ordered Hf₀.₂₅Zr₀.₇₅C [Pm-3m] was studied in r²SCAN, where its B0 equals 234 GPa. Within r²SCAN, CaCu₃O₄ [Pm-3n] is found to have a B0 of 168 GPa.